Simulation summary

With r²SCAN, we obtain for Rh3Pd on amorphous Al2O3 (remark: a learned potential made the glass; this method failed a lab check: effective work function on HfO₂) an effective work function of 4.807 eV. With r²SCAN, we obtain for a Mg$_3$Hf gate electrode on a-HfO$_2$ (remark: a learned potential made the glass; this method failed a lab check: effective work function on HfO₂) an effective work function of 3.313 eV. Calculations on a crystalline Ir$_3$Au gate electrode on a-Al$_2$O$_3$ with r²SCAN (remark: a learned potential made the glass; this method failed its lab check) yield an effective work function of 5.401 eV. With r²SCAN, we obtain for a crystalline WAlC$_2$ gate electrode on a-ZrO$_2$ (remark: a learned potential made the glass; this method failed its lab check) an effective work function of 4.304 eV. With r²SCAN, we obtain for a V$_3$Nb gate electrode on a-ZrO$_2$ (remark: a learned potential made the glass; this method failed a lab check: effective work function on HfO₂) an effective work function of 3.785 eV. Calculations on a CuTi gate electrode on a-SiO$_2$ with r²SCAN (remark: a learned potential made the glass) yield an effective work function of 3.865 eV and a work function of the parted electrode of 3.718 eV. With r²SCAN, we obtain for a Hf$_3$Be gate electrode on a-SiO$_2$ (remark: a learned potential made the glass) an effective work function of 3.705 eV and a work function of the parted electrode of 3.553 eV. With r²SCAN, we obtain for a crystalline W$_3$Os gate electrode on a-ZrO$_2$ (remark: a learned potential made the glass; this method failed its lab check) an effective work function of 4.204 eV.